Calculated properties

| Compound | Space group | Functional | Average Sb-site bond length (12 nearest neighbors) [angstrom] |
|---|---|---|---|
| SbIn | C2/m | DFT (PBEsol) | 3.390 |